{"compound": "TiV3O8", "space_group": "Cc", "method": "r2SCAN+U", "V_zz(Ti) [×10²¹ V/m²]": 2.42, "Ti quadrupolar asymmetry parameter η_Q": 0.76, "absolute value of the nuclear quadrupole coupling constant of titanium [MHz]": 14.4, "highest NQR transition frequency for Ti [MHz]": 2.90}
{"compound": "trigonal CuNbS4Ta", "space_group": "P3m1", "method": "r2SCAN+rVV10", "V_zz(Cu) [×10²¹ V/m²]": -4.07, "Cu quadrupolar asymmetry parameter η_Q": 0.00, "absolute value of the nuclear quadrupole coupling constant of copper [MHz]": 21.7, "highest NQR transition frequency for Cu [MHz]": 10.8, "V_zz(Ta) [×10²¹ V/m²]": -10.8, "Ta quadrupolar asymmetry parameter η_Q": 0.00}
{"compound": "triclinic Ag2BiF8Pb", "space_group": "P-1", "method": "HSE06", "calculated energy gap for one spin direction [eV]": 4.51}
{"compound": "Fe3Zn5", "space_group": "Cmmm", "method": "r2SCAN", "imaginary part of the dielectric constant due to interband transitions at 3 eV": 12, "imaginary part of the dielectric constant due to interband transitions at 5 eV": 10}
{"compound": "tetragonal CrMn3Ni12", "space_group": "P4/mmm", "method": "r2SCAN", "E_form [eV per atom]": -0.14}
{"compound": "trigonal Al6CoPd3", "space_group": "P3m1", "method": "r2SCAN", "mean imaginary dielectric constant ε₂ due to interband transitions at wavelengths of 800 to 2500 nm": 19}
{"compound": "tetragonal Ag2BeGeO4", "space_group": "I-4", "method": "HSE06", "calculated band gap E_g [eV]": 2.20}
{"compound": "cubic CaK4O12Pu3", "space_group": "Im-3m", "method": "r2SCAN", "shear modulus [GPa]": 55.2, "Young modulus [GPa]": 140, "Poisson coefficient": 0.27, "calculated density [g/cm^3]": 6.05, "bulk modulus (K) [GPa]": 102, "universal elastic anisotropy index": 0.65}
{"compound": "monoclinic Ir5PtRh4", "space_group": "C2/m", "method": "r2SCAN", "DOS at E_F with SOC [per eV per atom]": 1.06, "E_coh with spin-orbit coupling [eV per atom]": 5.84}
{"compound": "cubic Ba2NbNdO6", "space_group": "Fm-3m", "method": "r2SCAN", "density-of-states mass of conduction electrons [m_e]": 5.4, "effective conduction band density of states (300 K) [cm⁻³]": 3.1e+20, "energy offset of the second conduction band from the first [eV]": 0.00, "hole effective mass [m_e]": 2.5, "valence band DOS mass [m_e]": 7.8, "valence band effective density of states N_v at room temperature [cm⁻³]": 5.5e+20}
{"compound": "MnIn4SnS8", "space_group": "R3m", "method": "r2SCAN", "magnetic moment on the manganese atom [Bohr magnetons]": 4.28}
{"compound": "monoclinic CaCl8Na2U", "space_group": "P2/m", "method": "HSE06", "calculated band gap E_g [eV]": 3.23}
{"compound": "monoclinic Cl3NaZn", "space_group": "C2/c", "method": "r2SCAN+rVV10 shifted to the HSE06 gap", "direct optical absorption onset E_onset at 1 μm⁻¹ [eV]": 5.88, "calculated absorption edge offset above E_g [eV]": 0.06, "direct optical absorption onset E_onset at 10 μm⁻¹ [eV]": 6.50, "α at 589 nm (direct transitions only) [per μm]": 0.00, "ideal PCE at 0.5 μm absorber thickness (direct transitions only) [%]": 0.0}
{"compound": "LiYOTe", "space_group": "P4/nmm", "method": "r2SCAN", "calculated minimum direct band gap [eV]": 2.79, "calculated E_gap with SO coupling [eV]": 1.96}
{"compound": "monoclinic AsAuSi", "space_group": "C2", "method": "r2SCAN shifted to the HSE06 gap", "calculated absorption edge offset above E_g [eV]": 0.36, "direct optical absorption onset E_onset at 10 μm⁻¹ [eV]": 1.35, "α at 589 nm (direct transitions only) [per μm]": 25, "ideal PCE at 0.5 μm absorber thickness (direct transitions only) [%]": 19.7}
{"compound": "tetragonal Cu4FeS4", "space_group": "I-42m", "method": "r2SCAN", "remark": "metallic, and in good metals electrons carry most of the heat", "bulk/shear modulus ratio": 2.45, "longitudinal sound velocity [km/s]": 5.21, "transverse sound velocity [km/s]": 2.68, "average sound velocity [km/s]": 3.00, "T_Debye [K]": 350, "minimum lattice thermal conductivity [W/m·K]": 0.90}
{"compound": "rhombohedral Cu4Sb2Sr", "space_group": "R-3m", "method": "r2SCAN", "ρλ figure of merit along the worst transport axis [×10⁻¹⁶ Ω m²]": 30.8}
{"compound": "orthorhombic CoFe2P2Rh", "space_group": "Pmc2_1", "method": "r2SCAN", "magnetic moment on the cobalt atom [Bohr magnetons]": 0.46, "magnetic moment on the rhodium atom [Bohr magnetons]": 0.13}
{"compound": "hexagonal Bi2FeSc3Zr3", "space_group": "P-62m", "method": "r2SCAN", "magnetic polarization J [T]": 0.17, "spin polarization at the Fermi level [%]": 26}
{"compound": "monoclinic Bi3S6Sc", "space_group": "P2_1/m", "method": "r2SCAN+rVV10", "cell volume per atom [Å³/atom]": 24.1}
{"compound": "trigonal Rb2SeTe3Y2", "space_group": "P3m1", "method": "r2SCAN with spin–orbit coupling", "r²SCAN energy gap with spin-orbit interaction [eV]": 1.29}
{"compound": "monoclinic AgAuBr4", "space_group": "C2/c", "method": "r2SCAN+rVV10 shifted to the HSE06 gap", "refractive index (589 nm, 15° from c)": 2.77, "refractive index n_b at 589 nm": 2.57, "index of refraction at 589 nm along a principal axis tilted 43° from a": 3.18}
{"compound": "orthorhombic MnPd2Te2", "space_group": "Ibam", "method": "r2SCAN", "plasma energy [eV]": 2.95, "Fermi-surface rms average of v_F [×10⁵ m/s]": 4.36, "λ × ρ_0 [×10⁻¹⁶ Ω m²]": 26.8, "minimum plasma frequency [eV]": 1.96, "largest principal plasma frequency [eV]": 3.51, "product of bulk resistivity and mean free path (ρ_0λ) along the optimal axis [×10⁻¹⁶ Ω m²]": 20.3}
{"compound": "perovskite FeO3Ti", "space_group": "Pnma", "method": "r2SCAN+U", "average net Bader charge per Fe atom [e]": 1.48, "average net Bader charge per Ti atom [e]": 2.40, "average net Bader charge per O atom [e]": -1.29}
{"compound": "tetragonal Pd3Zn", "space_group": "I4/mmm", "method": "r2SCAN", "mean imaginary dielectric constant ε₂ due to interband transitions at wavelengths of 800 to 2500 nm": 35}
{"compound": "Sn3PoS8", "space_group": "R-3m", "method": "r2SCAN+rVV10", "density-of-states mass of conduction electrons [m_e]": 0.73, "effective conduction band density of states (300 K) [cm⁻³]": 1.6e+19, "energy offset of the second conduction band from the first [eV]": 0.00, "hole effective mass [m_e]": 0.96, "valence band DOS mass [m_e]": 3.9, "valence band effective density of states N_v at room temperature [cm⁻³]": 2e+20}
{"compound": "anorpiment (As2S3)", "method": "r2SCAN+rVV10", "As 4s orbital occupancy per atom": 1.8, "barycentre of the filled part of the As 4s band referenced to the valence band edge E_v [eV]": -10.34, "As 4p orbital occupancy per atom": 2.7, "S 3p orbital occupancy per atom": 4.4, "barycentre of the filled part of the S 3p band referenced to the valence band edge E_v [eV]": -2.74}
{"compound": "ZrMo", "space_group": "Imma", "method": "r2SCAN", "L* (CIELAB colour)": 80, "a* value": 0.00, "CIELAB yellow-blue coordinate b*": 0.00, "chroma (C*_ab)": 0.00}
{"compound": "monoclinic AlBaIn", "space_group": "C2/m", "method": "r2SCAN", "mean imaginary dielectric constant ε₂ due to interband transitions at wavelengths of 800 to 2500 nm": 25}
{"compound": "orthorhombic Fe3Rh4V", "space_group": "Pmma", "method": "r2SCAN", "average net Bader charge per V atom [e]": 1.20, "average net Bader charge per Fe atom [e]": 0.63, "average net Bader charge per Rh atom [e]": -0.77}
{"compound": "orthorhombic BiGaMg14", "space_group": "Amm2", "method": "r2SCAN", "absolute value of the nuclear quadrupole coupling constant of bismuth [MHz]": 99.9, "highest NQR transition frequency for Bi [MHz]": 16.3}
{"compound": "monoclinic InRu6Ta5", "space_group": "P2/m", "method": "r2SCAN", "N(E_F) [per eV per atom]": 0.65}